Relaxed structures from a DFT study of As on Si's site next to Ge on Si's site in SiC (P63mc); 4H polytype, on the Si site with 4 C at 1.88 to 1.89 Å and the Si site with 4 C at 1.89 to 1.90 Å

They can include metastable forms, forms that only their symmetry keeps from distorting, and reference structures, such as a clean host or a free molecule. Many lattices were held, and may come from another functional. Learned potentials proposed many of the starting structures, and made any amorphous part.

A supercell with the defect (1 As, 80 C, 1 Ge and 78 Si atoms, charge +1), relaxed in r2SCAN:
160
Lattice="-6.1558 10.6622 0 7.6948 -2.6655 -10.0772 -12.3116 -5.3311 0" pbc="T T T"
Si -4.614 -7.995 -10.076
Si -0.033 -5.347 -10.057
Si 1.536 -2.63 -10.056
Si 4.622 -2.636 -10.069
Si -3.078 -0.004 -10.076
Si -4.64 2.647 -10.072
Si -1.515 2.647 -10.069
As -3.071 5.328 -10.058
Si 0.03 5.32 -10.069
C -6.156 -5.33 -8.189
C -3.079 -5.332 -8.191
C -7.695 -2.665 -8.189
C -4.616 -2.665 -8.189
C -1.537 -2.665 -8.191
C 1.539 -2.66 -8.179
C 4.618 -2.664 -8.188
C -9.233 0.001 -8.189
C -6.155 0.001 -8.189
C -3.078 0.001 -8.189
C -0.001 0 -8.189
C 3.077 0 -8.19
C -10.773 2.666 -8.189
C -7.697 2.666 -8.191
C -4.616 2.667 -8.19
C -1.539 2.666 -8.188
C 1.537 2.666 -8.191
C -6.161 5.329 -8.179
C 0.001 5.332 -8.187
C -3.073 5.33 -8.138
Si -4.618 -6.219 -7.558
Si -6.156 -3.553 -7.559
Si -3.077 -3.556 -7.563
Si -0.004 -3.551 -7.552
Si -7.695 -0.889 -7.558
Si -4.618 -0.89 -7.559
Si -1.54 -0.888 -7.558
Si 1.538 -0.88 -7.55
Si 4.617 -0.881 -7.555
Si -9.235 1.776 -7.557
Si -6.162 1.777 -7.56
Si -3.079 1.773 -7.555
Si 0.003 1.774 -7.555
Si 3.076 1.777 -7.561
Si -7.704 4.439 -7.552
Si 1.545 4.441 -7.555
Si 0.004 7.111 -7.553
Si -4.64 4.429 -7.538
Si -1.513 4.429 -7.536
Si -3.077 7.136 -7.537
C -7.697 -6.219 -5.662
C -9.243 -3.558 -5.672
C -6.157 -3.553 -5.662
C -3.072 -3.557 -5.67
C -10.774 -0.888 -5.662
C -7.695 -0.888 -5.663
C -4.618 -0.888 -5.662
C -1.54 -0.888 -5.664
C 1.536 -0.888 -5.66
C -12.312 1.777 -5.662
C -9.234 1.777 -5.663
C -6.156 1.787 -5.671
C -3.08 1.779 -5.663
C -0.004 1.777 -5.663
C -10.773 4.443 -5.663
C -7.695 4.443 -5.662
C -4.616 4.445 -5.658
C -1.538 4.443 -5.656
C -6.154 7.108 -5.662
C -3.077 7.109 -5.657
Si -7.707 -2.671 -5.056
Si -4.608 -2.67 -5.058
Si -6.157 0.013 -5.056
Si -6.157 -5.331 -5.043
Si -1.535 -2.666 -5.045
Si -12.308 0.002 -5.034
Si -9.233 0 -5.039
Si -3.078 0.001 -5.044
Si -0.002 0.001 -5.038
Si 3.075 -0.001 -5.039
Si -13.847 2.668 -5.035
Si -10.771 2.666 -5.039
Si -7.696 2.668 -5.04
Si -4.617 2.666 -5.038
Si -1.54 2.663 -5.035
Si 1.535 2.665 -5.04
Si -9.232 5.33 -5.044
Si -6.158 5.332 -5.036
Si -3.076 5.333 -5.031
Si -4.619 7.999 -5.035
C -9.241 -5.341 -3.151
C -10.785 -2.668 -3.152
C -7.757 -2.701 -3.176
C -4.559 -2.698 -3.169
C -3.078 0.002 -3.151
C -0.002 -0.001 -3.15
C -6.155 0.069 -3.177
C -7.697 2.672 -3.152
C -4.613 2.676 -3.15
C -12.313 5.33 -3.151
C -9.227 5.323 -3.153
C -7.681 7.994 -3.153
C -12.311 0 -3.148
C -9.233 -0.001 -3.149
C -13.849 2.666 -3.149
C -10.772 2.664 -3.15
C -1.543 2.666 -3.149
C -6.154 5.331 -3.149
C -3.075 5.334 -3.148
C -4.614 7.993 -3.149
Si -3.054 -1.776 -2.551
Si -10.763 6.201 -2.551
Si -7.707 -4.457 -2.525
Si -10.776 -4.444 -2.521
Si -12.316 -1.778 -2.519
Si -9.253 -1.78 -2.525
Ge -6.165 -1.773 -2.549
Si -13.848 0.889 -2.518
Si -10.772 0.887 -2.519
Si -7.701 0.903 -2.525
Si -4.611 0.905 -2.525
Si -1.536 0.89 -2.521
Si -15.39 3.549 -2.519
Si -12.31 3.55 -2.522
Si -9.232 3.55 -2.523
Si -6.155 3.556 -2.521
Si -3.076 3.559 -2.518
Si -7.69 6.217 -2.524
Si -4.615 6.219 -2.518
Si -6.147 8.885 -2.522
C -10.773 -4.443 -0.626
C -12.311 -1.777 -0.625
C -9.234 -1.777 -0.627
C -6.186 -1.76 -0.569
C -13.849 0.888 -0.624
C -10.771 0.888 -0.624
C -7.695 0.888 -0.627
C -4.616 0.889 -0.626
C -1.536 0.889 -0.625
C -15.388 3.553 -0.625
C -12.309 3.552 -0.626
C -9.234 3.552 -0.626
C -6.156 3.554 -0.625
C -3.076 3.555 -0.624
C -13.851 6.219 -0.626
C -10.772 6.186 -0.637
C -7.694 6.219 -0.625
C -4.616 6.219 -0.624
C -9.202 8.903 -0.636
C -6.153 8.887 -0.625
Si -13.849 -2.661 0
Si -10.777 -2.668 -0.001
Si -15.388 0.001 0.001
Si -12.311 0 0
Si -9.236 0.001 0
Si -16.924 2.664 0.001
Si -13.852 2.662 0
Si -7.692 2.666 0
Si -4.616 2.672 0.001
Si -15.396 5.327 0
Si -6.15 5.329 0
